DFT results

We ran r2SCAN+rVV10 on a (110) superlattice of rock-salt MgO and ZnO (3 and 1 cation planes in turn, stress-free, space group Pmmm) (remark: not checked against measurements) and found that its average Mg bond length is 2.098 Å, its d_min of Mg bonds is 2.079 Å, its effective coordination number of Mg is 6, its maximum atomic displacement of Mg relative to its ideal position is 0.00 Å, its average Zn bond length is 2.119 Å and its d_min of Zn bonds is 2.102 Å.
When the tetragonal (P42/nmc) phase of ZrO2 doped with Mg on 6.25% of cation sites, with 3.12% of the O sites vacant for charge compensation (epitaxially strained to the (001) plane of the polar phase at 0% biaxial strain, in its own lowest-energy orientation, single Zr30Mg2O62 SQS) is calculated with r2SCAN+rVV10, the average bond length of Mg is 2.061 Å.
When rock-salt MgO:Al,Li with 2 Al_Mg and 2 Li_Mg in 16 formula units (lowest-energy configuration in the search, zero-stress geometry, symmetry P4/mmm) is calculated with r2SCAN+rVV10 (remark: not checked against measurements), the average Mg bond length is 2.076 Å, the d_min of Mg bonds is 2.034 Å, the effective coordination number of Mg is 6, the maximum atomic displacement of Mg relative to its ideal position is 0.04 Å, the average Li bond length is 2.164 Å and the d_min of Li bonds is 2.060 Å.